First-principles data

- CuCr₂(P₂O₇)₂ in P2₁/c, monoclinic: r2SCAN+U absolute value of the nuclear quadrupole coupling constant of chromium 5.09 MHz, highest Cr NQR frequency 2.57 MHz
- IrPdB in P2₁/m, monoclinic: r2SCAN absolute value of the nuclear quadrupole coupling constant of boron 0.546 MHz, highest B NQR frequency 0.299 MHz
- ScNiBC in P4/nmm, tetragonal: r2SCAN absolute value of the nuclear quadrupole coupling constant of nickel 19.4 MHz, highest Ni NQR frequency 9.72 MHz, B-site Vzz -1.64 ×10²¹ V/m², B-site field-gradient asymmetry parameter 0.00, absolute value of the nuclear quadrupole coupling constant of boron 1.61 MHz, highest B NQR frequency 0.805 MHz
- CoRuIr₆ in P4/mmm, tetragonal: r2SCAN absolute value of the nuclear quadrupole coupling constant of ruthenium 4.08 MHz, highest Ru NQR frequency 1.09 MHz
- Sc₂VInN in P4/mmm, tetragonal: r2SCAN absolute value of the nuclear quadrupole coupling constant of vanadium 11.5 MHz, highest V NQR frequency 2.47 MHz, In-site Vzz -1.37 ×10²¹ V/m², In-site field-gradient asymmetry parameter 0.00, absolute value of the nuclear quadrupole coupling constant of indium 25.5 MHz, highest In NQR frequency 4.25 MHz
- C15H15FN2OS in Cc: r2SCAN+rVV10 absolute value of the nuclear quadrupole coupling constant of sulfur 29.1 MHz, highest S NQR frequency 16.1 MHz, F-site Vzz 27.1 ×10²¹ V/m², F-site field-gradient asymmetry parameter 0.11
- Sc₄GeS₂ in Cmcm, orthorhombic: r2SCAN absolute value of the nuclear quadrupole coupling constant of sulfur 2.22 MHz, highest S NQR frequency 1.21 MHz
- Cs2NaRuF6 in Fm-3m: r2SCAN absolute value of the nuclear quadrupole coupling constant of sodium 0.669 MHz, highest Na NQR frequency 0.335 MHz, Ru-site Vzz -23.6 ×10²¹ V/m², Ru-site field-gradient asymmetry parameter 0.00, absolute value of the nuclear quadrupole coupling constant of ruthenium 263 MHz, highest Ru NQR frequency 78.9 MHz
- CrCo2GaC in P4/mmm: r2SCAN absolute value of the nuclear quadrupole coupling constant of cobalt 47.4 MHz, highest Co NQR frequency 9.87 MHz, Ga-site Vzz 2.79 ×10²¹ V/m², Ga-site field-gradient asymmetry parameter 0.00, absolute value of the nuclear quadrupole coupling constant of gallium 11.5 MHz, highest Ga NQR frequency 5.77 MHz
- Ba3LaInW2O12 in R3m: r2SCAN absolute value of the nuclear quadrupole coupling constant of indium 18.3 MHz, highest In NQR frequency 3.05 MHz
- La₂Pd₃Zn₄In in P4̄m2, tetragonal: r2SCAN absolute value of the nuclear quadrupole coupling constant of indium 144 MHz, highest In NQR frequency 24.0 MHz
- BaMg₂F₆ in P4/mmm, tetragonal: r2SCAN absolute value of the nuclear quadrupole coupling constant of magnesium 2.21 MHz, highest Mg NQR frequency 0.664 MHz